{"compound": "RuCoSi4", "space_group": "No. 166", "system": "at 3 GPa", "method": "GGA-PBE", "average volume per atom [Å3/atom]": 13.7}